Computed values

## amorphous Si0.52N0.48 (2.875 g/cc)
r2SCAN with HSE06's shift results
remark: a learned potential made the glass; this method failed a lab check: refractive index
index of refraction at 633 nm: 2.539